Computed values

| crystal | system | theory | gap from the lowest to the next electron configuration found with the atoms 1 Å apart [eV] | gap from the lowest to the next electron configuration found with the atoms 1.1 Å apart [eV] | gap from the lowest to the next electron configuration found with the atoms 1.2 Å apart [eV] | gap from the lowest to the next electron configuration found with the atoms 1.5 Å apart [eV] | gap from the lowest to the next electron configuration found with the atoms 1.6 Å apart [eV] | gap from the lowest to the next electron configuration found with the atoms 1.8 Å apart [eV] |
|---|---|---|---|---|---|---|---|---|
| neutral Ta atom interacting with a neutral Pb atom in vacuum | energetically most favorable electronic state identified | scalar-relativistic r2SCAN | 0.41 | 0.19 | 0.52 | 0.80 | 0.34 | 0.40 |